Calculated properties

W3MoGe2Si6 (C2/m), neutral W-on-Ge antisite, 36-atom cell, from the pure elements
functional: HSE
remark: doubtful: it includes the strain energy of another functional's geometry
formation energy: 3.18 eV

Mo$_{6}$Nb (R-3, No. 148), neutral interstitial O atom, Nb-rich limit, 35-atom supercell
functional: HSE
remark: doubtful: it includes the strain energy of another functional's geometry
formation energy: 0.00 eV

Zn2SSe (Pmc21), neutral Se vacancy (site 2 of 2), 32-atom cell, from the pure elements
functional: rev-vdW-DF2
remark: doubtful: it includes the strain energy of another functional's geometry
formation energy: 2.92 eV

HgIn2S4 (I41/amd), neutral In vacancy, 28-atom cell, from the pure elements
functional: MACE-MPA-0 (machine-learned potential)
formation energy: 4.60 eV

La$_{7}$Mg (Fm-3m, No. 225), neutral vacancy on the La sublattice (next to 10 La and 2 Mg), Mg-rich limit, 32-atom supercell
functional: GGA-PBEsol
formation energy: 1.63 eV

Ge$_{3}$Si$_{7}$Sn$_{2}$ (Pm, No. 6), neutral Ge on the Si site (site 4 of 7), 24-atom supercell, elemental reference states
functional: GGA-PBEsol
formation energy: -0.08 eV

MgZnGa6 (P4/mmm), neutral Mg vacancy, 32-atom cell, from the pure elements
functional: AM05
remark: doubtful: it includes the strain energy of another functional's geometry
formation energy: 0.61 eV

lithium chromium pyrophosphate (P2$_{1}$, No. 4), neutral vacancy on the Li sublattice, 44-atom supercell, elemental reference states
functional: GGA-PBEsol
formation energy: 3.70 eV

AlAsGeSr$_{2}$ (P-1, No. 2), neutral vacancy on the Al sublattice, 30-atom supercell, elemental reference states
functional: r²SCAN
formation energy: 1.44 eV

FeSb$_{5}$Ti$_{10}$ (C2, No. 5), neutral vacancy on the Ti sublattice (15-fold site), 32-atom supercell, elemental reference states
functional: r2SCAN+rVV10
remark: doubtful: it includes the strain energy of another functional's geometry
formation energy: 1.98 eV

Ca4PAsBr2 (P2/m), neutral Br-on-P antisite, 32-atom cell, from the pure elements
functional: HSE
remark: doubtful: it includes the strain energy of another functional's geometry
formation energy: 1.13 eV

Ta2Pd (Fmmm), neutral Ta vacancy, 27-atom cell, Ta-rich
functional: HSE
remark: doubtful: it includes the strain energy of another functional's geometry
formation energy: 2.79 eV